Simulation summary

Q: What does r²SCAN give for an O atom (of a hydroxyl; neighbours Zn at 2.00 Å (which has 4 O), Zn at 2.03 Å (4 O), Zn at 2.04 Å (4 O); H at 0.978 Å; 0.98 Å from the defect) at interstitial H (charge +1; as a hydroxyl; nearest metals Zn at 2.3 Å, Zn at 2.6 Å, Zn at 2.6 Å, Zn at 2.7 Å and Ga at 2.8 Å) in a-InGaZnO4 (remark: such values missed their lab check; a learned potential made the glass)?
A: The NQCC C_Q for ¹⁷O is -4.98 MHz and the asymmetry parameter η of the electric field gradient tensor is 0.33.

Q: What does HSE06 on r2SCAN geometries give for an O atom (bonded to 2 Ga and 1 Zn; 3.25 Å from the defect) at an O vacancy (charge 0; the missing O was bonded to 3 Ga; nearest metals Ga at 1.4 Å, Ga at 1.7 Å, Ga at 2.1 Å, Ga at 3.5 Å and Ga at 3.5 Å) in amorphous In-Ga-Zn oxide (In:Ga:Zn = 1:3:2) (remark: such values missed their lab check; a learned potential made the glass)?
A: The NQCC C_Q for ¹⁷O is 6.19 MHz.

Q: What does LAK on r2SCAN geometries give for an O atom (bonded to 2 Ga and 1 Zn; to 1 Ga and 2 Zn without the defect; 2.02 Å from the defect) at an O vacancy holding one H (charge +1; as H on metal; the missing O was bonded to 2 Ga and 1 Zn; nearest metals Zn at 1.9 Å, Ga at 2.1 Å, Ga at 2.2 Å, Ga at 3.2 Å and Zn at 3.2 Å) in amorphous Ga-Zn oxide (Ga:Zn = 1:1) (remark: such values missed their lab check; a learned potential made the glass; the sign means little, as η is near 1)?
A: The NQCC C_Q for ¹⁷O is 3.42 MHz.

Q: What does r²SCAN give for an O atom (bonded to 2 Ga and 1 Zn; 3.82 Å from the defect) at interstitial H (charge +1; as a hydroxyl; nearest metals Zn at 2.5 Å, In at 2.6 Å, Ga at 2.7 Å, In at 2.8 Å and Zn at 2.9 Å) in a-InGaZnO (In:Ga:Zn = 1:1:4) (remark: such values missed their lab check; a learned potential made the glass)?
A: The NQCC C_Q for ¹⁷O is -4.59 MHz and the asymmetry parameter η of the electric field gradient tensor is 0.32.

Task: estimate the HSE06 on r2SCAN geometries result for an O atom (bonded to 3 Zn; to 4 Zn without the defect; 3.40 Å from the defect) at interstitial H (charge +1; as a hydroxyl; nearest metals Zn at 2.2 Å, Zn at 2.4 Å, Zn at 2.5 Å, Ga at 2.5 Å and In at 2.7 Å) in a-InGaZnO (In:Ga:Zn = 1:1:2) (remark: such values missed their lab check; a learned potential made the glass).
Answer: NQCC C_Q for ¹⁷O 3.13 MHz

Task: estimate the r2SCAN with semicore states result for an O atom (bonded to 3 In at 2.04 to 2.13 Å) in a-InGaZnO (In:Ga:Zn = 4:2:3) (melt-quench model no. 5, without defects) (remark: such values missed their lab check; a learned potential made the glass).
Answer: NQCC C_Q for ¹⁷O 5.20 MHz

Q: What does r²SCAN give for an O atom (bonded to 3 Ga; 3.17 Å from the defect) at an O vacancy (charge 0; the missing O was bonded to 1 In, 1 Ga and 1 Zn; nearest metals Ga at 1.4 Å, Zn at 2.0 Å, In at 2.0 Å, In at 3.3 Å and Zn at 3.4 Å) in a-InGaZnO (In:Ga:Zn = 2:3:1) (remark: such values missed their lab check; a learned potential made the glass)?
A: The NQCC C_Q for ¹⁷O is 5.09 MHz and the asymmetry parameter η of the electric field gradient tensor is 0.31.

Q: What does LAK on r2SCAN geometries give for an O atom (bonded to 2 In and 2 Zn; 3.17 Å from the defect) at an O vacancy holding one H (charge +1; as H on metal; the missing O was bonded to 2 In and 2 Zn; nearest metals Zn at 2.2 Å, In at 2.2 Å, Zn at 2.6 Å, Zn at 2.6 Å and In at 2.7 Å) in amorphous In-Ga-Zn oxide (In:Ga:Zn = 5:1:6) (remark: such values missed their lab check; a learned potential made the glass)?
A: The NQCC C_Q for ¹⁷O is 3.03 MHz.